First-principles data

orthorhombic CrDyO3, temperature: 300, grain: 50, mass of: Dy, mass: 40.0
functional: Boltzmann equation in r²SCAN+U, with Dy's mass set to 40
average phonon linewidth-to-frequency ratio at 300 K from the r2SCAN+U Boltzmann transport equation with the mass of one element modified: 1.04 %
relative coherence contribution to the lattice thermal conductivity at 300 K (BTE, r2SCAN+U, mass of one element modified): 4.08 %
four-phonon scattering fraction for heat-carrying phonons at 300 K (BTE, r2SCAN+U, one element's mass changed): 7.5 %
κ-weighted median phonon MFP at 300 K with mass substitution on one element (Boltzmann transport, r2SCAN with Hubbard U): 39.5 nm

spinel Ni2GeO4, temperature: 300, mass of: Ge, mass: 28.1
functional: Boltzmann equation in r²SCAN+U, with Ge's mass set to 28.1
average phonon linewidth-to-frequency ratio at 300 K from the r2SCAN+U Boltzmann transport equation with the mass of one element modified: 0.90 %
relative coherence contribution to the lattice thermal conductivity at 300 K (BTE, r2SCAN+U, mass of one element modified): 1.00 %
four-phonon scattering fraction for heat-carrying phonons at 300 K (BTE, r2SCAN+U, one element's mass changed): 3.0 %
κ-weighted median phonon MFP at 300 K with mass substitution on one element (Boltzmann transport, r2SCAN with Hubbard U): 187.3 nm

triclinic CrAuO4 [P-1], temperature: 300, mass of: Au, mass: 63.5
functional: Boltzmann equation in r²SCAN+U, with Au's mass set to 63.5
average phonon linewidth-to-frequency ratio at 300 K from the r2SCAN+U Boltzmann transport equation with the mass of one element modified: 1.51 %
relative coherence contribution to the lattice thermal conductivity at 300 K (BTE, r2SCAN+U, mass of one element modified): 2.84 %
four-phonon scattering fraction for heat-carrying phonons at 300 K (BTE, r2SCAN+U, one element's mass changed): 4.8 %
κ-weighted median phonon MFP at 300 K with mass substitution on one element (Boltzmann transport, r2SCAN with Hubbard U): 47.0 nm